amorphous In-Ga-Zn oxide (In:Ga:Zn = 2:1:1), O atom (bonded to 1 Ga and 2 Zn at 1.88 to 1.91 Å), defect-free, quenched sample 5; HSE06 on r2SCAN geometries (remark: such values missed their lab check; a learned potential made the glass); quadrupole coupling C_Q of ¹⁷O: 4.95 MHz
the gas-phase dissociative ionization e⁻ + Ru(CO)(N2) → Ru(CO)⁺ + N2 + 2 e⁻; r2SCAN-D4//ωB97X-D3(BJ) (remark: not checked against measurements); thermochemical threshold energy at 0 K: 8.88 eV
Ge(100)-(2×1), with one H on each dimer atom, etch step (*Ge)2(*GeH)GeH + CF3(g) → (*Ge)2(*GeH)Ge• + CHF3(g) (CF3• taking H), 1.28 nm² cell; HSE06-D3(BJ)//r2SCAN+rVV10 with a ωB97M-V cluster correction (remark: not checked against measurements); reaction energy (from the separated reactants to the separated products): -1.64 eV; reaction energy (from the separated reactants to the adsorbed products, before desorption): -1.81 eV; desorption energy of the gaseous product: 0.16 eV
bare TiN(100), ordered monolayer of the thiol C6H6S (R-SH → RS* + ½ H2, R = phenyl), 4.48 molecules per nm², 2 per cell; rev-vdW-DF2 (remark: not checked against measurements); reaction energy per molecule (from the uncoated surface and the gas, negative if favourable): -1.37 eV; reaction energy per area (from the uncoated surface and the gas, negative if favourable): -6.1 eV/nm²; work function of the uncoated surface: 3.18 eV
amorphous SiO2 slab bearing 1.4 free OH groups per square nanometer, one impact of a neutral 25 eV Ar atom, incident along the normal, aimed at a point 0.1 Å from the middle of the widest gap between the top atoms, on a line that passes 0.78 Å from O 3.4 Å below the top and 1.48 Å from Si 3.7 Å below the top, slab at 0 K, depths below the host's highest atom, negative above it; r2SCAN molecular dynamics (remark: the total energy wasn't well conserved; one trajectory, not a mean; a learned potential made the glass); kinetic energy of the slab (at 34.4 fs): 8.66 eV; kinetic energy of the slab (at 47.3 fs): 6.54 eV; kinetic energy of the slab (at 137.3 fs): 7.90 eV; kinetic energy of the slab (at 183.8 fs): 9.28 eV; kinetic energy of the slab (at 213.8 fs): 9.68 eV; kinetic energy of the slab (at 258.8 fs): 8.08 eV
gaseous SeMe(iPr), name: isopropyl(methyl)selenium; r2SCAN-D4//ωB97X-D3(BJ) (remark: not checked against measurements; the ion is at best metastable); adiabatic electron affinity (the anion is in loosely held pieces): -0.34 eV; anion vertical detachment energy (the anion is in loosely held pieces): 1.78 eV
model native oxide of W: a-WO3, 4.1 OH nm⁻², reaction O-H* + Ru(PhEt)(Et-chd) → O-Ru(PhEt)(Et-chd·H)* (Ru(PhEt)(Et-chd) = (1-ethyl-1,4-cyclohexadiene)(ethylbenzene)ruthenium), 1.46 nm² of surface per supercell; ωB97M-V//r2SCAN+rVV10 (remark: not checked against measurements; one patch of a glass that a learned potential made); reaction energy (from the separated reactants to the adsorbed products): -1.57 eV
gaseous SnBr2, name: tin dibromide; ωB97M-V//ωB97X-D3(BJ) (remark: not checked against measurements); vertical ionization energy: 9.66 eV; adiabatic ionization energy: 9.48 eV; vertical electron affinity: 1.50 eV; adiabatic electron affinity: 1.73 eV; anion vertical detachment energy: 1.86 eV
a-HfO2 with F coverage of 6.7 nm⁻², C atom (bonded to 3 H and Si; one of 3 alike) of intact adsorbed SiMe3(NMe2), surface concentration Γ = 0.84 nm⁻²; HSE06 ΔSCF on r2SCAN+rVV10 geometries (remark: its lab check passed, but had no case like this; one small patch, and a learned potential made the glass; the surface is metastable, as it has a lower form); core-level C 1s binding energy (from the vacuum level of the adsorbate-free surface, calibrated to one measured line): 290.30 eV
gas-phase dissociative ionization e⁻ + AlPhCl2 → AlCl2 + Ph⁺ + 2 e⁻; CCSD(T)//ωB97X-D3(BJ) (remark: not checked against measurements); thermochemical threshold energy at 0 K: 12.32 eV
intact H2 molecule in the interstitial space of amorphous In–Ga–Zn oxide (In/Ga/Zn = 3/1/1), E_F = E_CBM, with respect to H2(g); HSE06 (remark: a learned potential made the glass; not checked against measurements); standard deviation over sites beside voids of the formation energy (charge 0, where H2 stays whole): 0.10 eV
a-Al2O3 with a surface OH coverage of 7.2 per nm², reaction O-H* + Mo(NtBu)2(NMe2)2 → O-Mo(NtBu)2(NMe2)* + HNMe2 (Mo(NtBu)2(NMe2)2 = bis(tert-butylimido)bis(dimethylamido)molybdenum) at a full inhibitor layer of ethanol (bound by EtOH + OH* → C2H5O* + H2O; 5.4 per nm²), less one molecule per cell,, 1.11 nm² surface unit cell, gas-phase pressure of 10 Pa; transition-state theory on optB88-vdW//r2SCAN+rVV10 (remark: not checked against measurements; crowded by its periodic images; from a constrained structure, not a true saddle; one patch of a glass that a learned potential made; the slab has a lower form; the top may be a constrained point on the way into the layer; with estimated vibrations); log10 of the rate constant of the reaction from the adsorbed state in s⁻¹ (250 °C): -12.9